Compound & Case & Theory & Remark & Result \\
\hline
zincblende Si0.5Ge0.5 & tantalum atom occupying a silicon lattice site (Ta_Si), an ordered alloy, charge 0, spin 1/2, about D2d symmetry, nucleus: Ta with 4 Ge at 2.53 Å, part of the defect and with the most spin & DD-PBE0 on HSE06 geometries & - & local spin population from Voronoi analysis 0.727 electrons \\
amorphous Al2O3 with a surface OH density of 7.2 nm⁻² & O atom (bonded to C and Ti, and to Al of the surface; O-C 1.45 Å, O-Ti 1.95 Å, O-surface Al 1.84 Å) of intact adsorbed Ti(OiPr)4, coverage 0.45 × 10¹⁴ cm⁻² & r2SCAN on r2SCAN+rVV10 geometries & one small patch, and a learned potential made the glass; the surface is metastable, as it has a lower form; a bond of the surface opens & ground-state q_Bader(O) -1.29 e; O Bader charge (core-hole state, incl. hole charge) -0.77 e; adsorbate Bader electron gain in the core-hole state (overstates charge transfer) 0.14 \\
amorphous In-Ga-Zn oxide (In:Ga:Zn = 1:4:1) & O atom (bonded to 1 In, 2 Ga and 1 Zn; 2.53 Å from the defect) at an O vacancy holding one H (charge -1; as H on metal; the missing O was bonded to 1 In and 2 Ga; nearest metals In at 1.7 Å, Ga at 1.9 Å, Ga at 1.9 Å, Ga at 3.2 Å and Ga at 3.6 Å) & HSE06 on r2SCAN geometries & such values missed their lab check; a learned potential made the glass; metals trap two of the electrons, and in HSE06 such forms are almost never as stable as charge +1 & electric quadrupole coupling constant C_Q of the O-17 nucleus -3.53 MHz \\
Y/Pt(100) (single adatom) & - & r2SCAN+rVV10 & - & shortest adatom–Pt bond length at the global-minimum site 2.70 Å; adatom height at the lowest-energy site, relative to the outermost atom of the clean surface 1.92 Å; net Bader charge at the lowest-energy adsorption site 1.71 e; size of the adatom's Hirshfeld spin moment at its lowest-energy binding site 0.00 μ_B \\